First-principles data

Sn2Ge3 (Imma) was studied in PBEsol, where its bulk modulus equals 54 GPa.

Within MACE-MPA-0 (machine-learned potential), La3Cd2Sn2 (Immm) is found to have a bulk modulus of 46 GPa.

Within r2SCAN, Be2Si2P3As (C2) is found to have a bulk modulus of 96 GPa.

Within PET-OMAD-S (machine-learned potential), Mg3BN3 (P4/mmm) (under 5 GPa pressure) is found to have a bulk modulus of 133 GPa.

Within PBEsol, Au4Pd3 (I4/mmm) is found to have a bulk modulus of 187 GPa.

Within PBEsol, Ti6Nb3NiPd2 (Cmmm) (remark: doubtful: it relaxed to a cell whose proportions differ from the given one's by over 8%) is found to have a bulk modulus of 157 GPa.

ReAlSn (I4mm) was studied in PBEsol, where its bulk modulus equals 179 GPa.

Within SevenNet-0 (machine-learned potential), TaZrVN3 (P-6) is found to have a bulk modulus of 240 GPa.

SnSi5C6 (Pmm2) was studied in LDA, where its bulk modulus equals 213 GPa.

LaPdAg2 (R3m) was studied in SevenNet-l3i5 (machine-learned potential), where its bulk modulus equals 76 GPa.

MgAg2Sn (P4/mmm) was studied in HISS, where its bulk modulus equals 71 GPa.

W2NiPt (Pmmm) was studied in PBEsol, where its bulk modulus equals 302 GPa.

Cu2Si (Fm-3m) was studied in WC, where its bulk modulus equals 122 GPa.

LuAl (Pm-3m) was studied in PET-OMAD-S (machine-learned potential), where its bulk modulus equals 73 GPa.

Within PET-OMat-S (machine-learned potential), Cd2Pb2AsP2Sb (C2) is found to have a bulk modulus of 41 GPa.

Within PBEsol, Y2GaAl (Fm-3m) is found to have a bulk modulus of 69 GPa.